* tetragonal Au8 Cu1 (I4/mmm, tetragonal): DFT-r2SCAN lattice constant a 8.747 Å, lattice constant c 3.985 Å